We ran r2SCAN+rVV10 + harmonic transition-state theory on rescaled rev-vdW-DF2 geometries and vibrations on inward diffusion of N at the stepped Ir(211) surface (1.4 N atoms/nm², from its most stable site up to 2.15 Å deep to that 2.15 to 4.3 Å deep) and found that its log₁₀ k (T = 200 °C, k in s⁻¹) is -18.3, its log₁₀ k (T = 300 °C, k in s⁻¹) is -12.8 and its log₁₀ k (T = 400 °C, k in s⁻¹) is -9.0.
When the gas-phase reaction Si5H12 + H2O → Si(SiH3)3(OH) + SiH4 is calculated with ωB97M(2)//PBE0-D3(BJ) (remark: not checked against measurements), the enthalpy change of the reaction at 298 K is -47.9 kJ mol⁻¹.
We ran r2SCAN ΔSCF on r2SCAN+rVV10 geometries on a Cl atom (bonded to Ga of the surface) of reacted MoO2Cl2 (split into ClMoO2 (on O) and Cl (on Ga)) on amorphous InGaZnO4 with 6.9 OH groups/nm² (at a coverage of 0.86/nm²) (remark: its lab check passed, but had no case like this; one small patch, and a learned potential made the glass; the surface is metastable, as it has a lower form; other products may be lower) and found that its Cl 2p3/2 XPS peak position on a binding-energy scale zeroed at the adsorbate-free surface's vacuum level and calibrated with one measured line is 203.51 eV.
We ran harmonic transition-state theory on rev-vdW-DF2 on the reaction CCN* → CN* + C* on Si-terminated tetragonal MoSi2(112) (remark: this method missed its lab check on barriers) and found that its 200 °C forward rate constant, log10(k/s⁻¹) is -5.8, its 300 °C forward rate constant, log10(k/s⁻¹) is -2.4 and its 400 °C forward rate constant, log10(k/s⁻¹) is -0.1.
We ran r2SCAN+rVV10 on Ce-doped polar orthorhombic ZrO2 (Pca2₁) with Ce on 6.25% of cation sites ((111) epitaxial film, -2% biaxial strain, alloy modeled by one Zr30Ce2O64 SQS, polarization reversal of 32 formula units along the lowest path found without constraints) (remark: not checked against measurements) and found that its energy barrier for polarization reversal is 16.8 meV per formula unit.
We ran DFT (r2SCAN) on substitutional Rh on the Hf site (Rh_Hf) in monoclinic HfO2 (P2_1/c) (net magnetization 1 μB (q = -4), 0 μB (q = -5)) (remark: one charge is never the lowest (negative U); the host also self-traps holes; such energies were too low in their lab check) and found that its Eem^vert (h⁺ capture, initial q = -5) is 3.16 eV.
We ran r2SCAN+rVV10 on the reaction PH3(g) → PH2* + H* (dissociative adsorption) at the two atoms of one dimer (bare Si and bare Si) on adsorbate-free Si0.25Ge0.75(001)-(2×1) (2.51 nm² supercell) (remark: one random arrangement of the alloy) and found that its change in activation energy on including ZPE, with the adsorbed state as the initial state is -0.09 eV, its zero-point vibrational energy (ZPVE) correction to the TS energy, relative to the separated reactants is 0.00 eV, its ΔZPE_ads before reaction is 0.09 eV and its difference in zero-point energy between the product and the separated reactants (product minus reactants) is 0.06 eV.
When TiI4 + HN(CH3)2 → Ti(N(CH3)2)I3 + HI (protonolysis, gas phase) is calculated with ωB97X-D3(BJ), the reaction entropy ΔSr (298 K, 1 bar) is 2.3 J/(mol K) and the zero-point energy difference (products minus reactants) is -15.1 kJ mol⁻¹.